1. cubic AlAg$_{4}$Y (F$\bar{4}$3m), at the lattice parameters of YAg$_{4}$In: DFT (PBEsol) (remark: doubtful: the average over energy may be far from the value at the Fermi level itself, and can even change the other way) average DOS within approximately ±0.2 eV of the Fermi level 0.179 states/eV per atom
2. orthorhombic Pt$_{4}$VMnMo$_{2}$ (Cmmm): BLYP+SOC average DOS within approximately ±0.2 eV of the Fermi level 0.876 states/eV per atom, largest single-site spin moment (m$_{max}$) 2.943 μB, largest absolute orbital contribution to an atom's magnetic moment 0.029 μB
3. tetragonal SnCu$_{2}$Ca (P4/mmm): vdW-DF3-opt2 average DOS within approximately ±0.2 eV of the Fermi level 0.431 states/eV per atom, Fermi-surface average of v$_{F}$ 7.851 10⁵ m/s
4. trigonal Ru$_{2}$TiCN$_{2}$ (P$\bar{3}$m1): DFT (LDA) average DOS within approximately ±0.2 eV of the Fermi level 0.824 states/eV per atom
5. tetragonal Ru$_{2}$BaBP (I4mm): hybrid DFT (HSE06) average DOS within approximately ±0.2 eV of the Fermi level 0.115 states/eV per atom
6. tetragonal NiNb$_{2}$ (I4/mcm): LAK average DOS within approximately ±0.2 eV of the Fermi level 1.040 states/eV per atom
7. hexagonal Ta$_{2}$MgC (P6$_{3}$/mmc): sX-LDA average DOS within approximately ±0.2 eV of the Fermi level 0.241 states/eV per atom
8. rhombohedral ZrHfSiP (R3m): DFT (PBEsol) average DOS within approximately ±0.2 eV of the Fermi level 0.724 states/eV per atom, Fermi-surface average of v$_{F}$ 3.264 10⁵ m/s, G$_{Hill}$ 42.56 GPa, isotropic Young's modulus in the Voigt–Reuss–Hill (VRH) scheme 115.3 GPa, elastic tensor component C$_{11}$ 148.0 GPa, elastic tensor component C$_{12}$ 108.2 GPa
9. CaRh3Ga2 (P6/mmm), on the lattice of LaRh3Ga2: rev-vdW-DF2 (remark: doubtful) average DOS within approximately ±0.2 eV of the Fermi level 0.552 states/eV per atom
10. rhombohedral Mo$_{2}$NbC$_{2}$ (R$\bar{3}$m): hybrid DFT (HSE06) average DOS within approximately ±0.2 eV of the Fermi level 0.391 states/eV per atom, G$_{Hill}$ 121.2 GPa, isotropic Young's modulus in the Voigt–Reuss–Hill (VRH) scheme 321.2 GPa, elastic tensor component C$_{11}$ 561.7 GPa, elastic tensor component C$_{12}$ 176.7 GPa, elastic tensor component C$_{13}$ 197.1 GPa
11. tetragonal ZnY$_{2}$Mg (P4/mmm): DFT (LDA) average DOS within approximately ±0.2 eV of the Fermi level 1.091 states/eV per atom, Fermi-surface average of v$_{F}$ 2.026 10⁵ m/s
12. cubic GaAuLi$_{2}$ (F$\bar{4}$3m): BEEF-vdW average DOS within approximately ±0.2 eV of the Fermi level 0.309 states/eV per atom, Fermi-surface average of v$_{F}$ 10.04 10⁵ m/s, Drude plasma energy ħω_p averaged over directions 7.377 eV, orientationally averaged ρλ figure of merit 9.390 10⁻¹⁶ Ω m²
13. La3CaAu (Pm-3m), on the lattice of Sr3CaAu: WC+SOC average DOS within approximately ±0.2 eV of the Fermi level 2.654 states/eV per atom
14. MgPtCuGa (F-43m): DFT (PBEsol) average DOS within approximately ±0.2 eV of the Fermi level 0.299 states/eV per atom, Fermi-surface average of v$_{F}$ 10.65 10⁵ m/s
15. Hf2TiSe3Te3 (P3m1), at 1.5 GPa: TM average DOS within approximately ±0.2 eV of the Fermi level 0.280 states/eV per atom
16. cubic ZnGe$_{2}$ (Fm$\bar{3}$m): mBEEF (remark: doubtful: the k-mesh, or the interpolation on it, may be too coarse) average DOS within approximately ±0.2 eV of the Fermi level 0.166 states/eV per atom, Fermi-surface average of v$_{F}$ 6.388 10⁵ m/s
17. trigonal CV$_{2}$ (P$\bar{3}$m1), -2.4% strain applied along the [11$\bar{2}$0] axis: DFT (PBEsol) average DOS within approximately ±0.2 eV of the Fermi level 0.514 states/eV per atom, total energy per atom referenced to zero strain 7.267 meV atom⁻¹, uniaxial stress (+ tensile, − compressive) -9.294 GPa
18. orthorhombic GaZn$_{2}$AuLa (Imm2): hybrid DFT (HSE06) average DOS within approximately ±0.2 eV of the Fermi level 0.487 states/eV per atom
19. cubic Cu$_{2}$LiSi (Fm$\bar{3}$m): AM05 average DOS within approximately ±0.2 eV of the Fermi level 0.221 states/eV per atom, Fermi-surface average of v$_{F}$ 10.71 10⁵ m/s
20. MnInNO (Pmc21), on the lattice of MgInNO: DFT (PBEsol) average DOS within approximately ±0.2 eV of the Fermi level 0.172 states/eV per atom, spin polarisation in the vicinity of the Fermi level 61.69 %, largest single-site spin moment (m$_{max}$) 3.869 μB
21. tetragonal Co$_{2}$LaGeSi (I4mm): HSE12s average DOS within approximately ±0.2 eV of the Fermi level 0.271 states/eV per atom
22. tetragonal Ru$_{2}$Ag (I4/mcm): DFT (LDA) average DOS within approximately ±0.2 eV of the Fermi level 1.183 states/eV per atom
23. Hf2ZrInC (P4/mmm), on the lattice of Hf2TiInC: DFT (PBEsol) average DOS within approximately ±0.2 eV of the Fermi level 0.505 states/eV per atom, Drude plasma energy ħω_p averaged over directions 3.503 eV, ħω_p,ab 3.814 eV, intraband plasma frequency ω$_{p}$ (E ∥ c) 2.777 eV, orientationally averaged ρλ figure of merit 16.40 10⁻¹⁶ Ω m², ab-plane ρ × λ 13.86 10⁻¹⁶ Ω m²
24. tetragonal InFeMn$_{2}$ (P4/mmm): HISS (remark: doubtful: this method may have relaxed the cell to another structure than the given one) average DOS within approximately ±0.2 eV of the Fermi level 0.224 states/eV per atom, spin polarisation in the vicinity of the Fermi level 2.43 %, largest single-site spin moment (m$_{max}$) 4.359 μB
25. rhombohedral B$_{2}$PBi (R3m), at the lattice parameters of B$_{2}$PSb: DFT (PBEsol) average DOS within approximately ±0.2 eV of the Fermi level 0.062 states/eV per atom
26. rhombohedral Cu$_{5}$Ge (R32), (0001) in-plane biaxial strain of +0.8%: DFT (LDA) average DOS within approximately ±0.2 eV of the Fermi level 0.279 states/eV per atom, total energy per atom referenced to zero strain 1.465 meV atom⁻¹, direction-averaged in-plane stress σ$_{ip}$ (positive for tension) 2.240 GPa
27. rhombohedral ZnCd$_{4}$Se$_{5}$ (R$\bar{3}$m): DFT (r2SCAN) average DOS within approximately ±0.2 eV of the Fermi level 0.212 states/eV per atom
28. rhombohedral NiCoGeSi$_{3}$ (R3m), uniaxial ε_[0001] = +1.6%, ε$_{⊥}$ = 0: DFT (PBEsol) average DOS within approximately ±0.2 eV of the Fermi level 0.197 states/eV per atom, total energy per atom referenced to zero strain 2.635 meV atom⁻¹, uniaxial stress (+ tensile, − compressive) 4.155 GPa
29. TiCoSi (P4/nmm), at 10 GPa: BEEF-vdW average DOS within approximately ±0.2 eV of the Fermi level 0.820 states/eV per atom
30. Ag9Li (P4/mmm), on the lattice of Ag9Cu: DFT (PBEsol) (remark: doubtful) average DOS within approximately ±0.2 eV of the Fermi level 0.254 states/eV per atom
31. tetragonal Pt$_{3}$Nb$_{2}$ (I4/mmm): DFT (LDA) average DOS within approximately ±0.2 eV of the Fermi level 0.550 states/eV per atom
32. rhombohedral Zn$_{3}$Cu$_{2}$ (R$\bar{3}$m), at the lattice parameters of Pd$_{2}$Zn$_{3}$: r2SCAN+SOC average DOS within approximately ±0.2 eV of the Fermi level 0.226 states/eV per atom